Simulation summary

PBEsol run on zavaritskite (BiOF) [P4/nmm] finished: energy of formation = -1.84 eV per atom
PBE run on Cs2PtC2 [P-3m1] finished: energy of formation = -0.08 eV per atom
HSE06 run on ordered Mg0.25Zn0.75Se [P-43m] finished: calculated least direct gap = 2.58 eV, density = 4.65 g/cm³
r²SCAN run on NiBe2 [I4/mmm] finished: volume = 8.5 Å³ per atom
r²SCAN run on MnFeAs [P-62m] finished: energy of formation = -0.20 eV per atom
r²SCAN run on YCoAl2 [Cmcm] finished: density = 4.75 g/cm³, energy above competing phases = 14 meV/atom, cohesive energy = 4.50 eV/atom, states at Fermi level = 0.73 per eV per atom
r2SCAN+U run on FePdF5 [P-1] finished: density = 4.76 g/cm³, energy above competing phases = 37 meV/atom
r2SCAN+U run on Co4O5 [C2/m] finished: density = 5.62 g/cm³, energy above competing phases = 219 meV/atom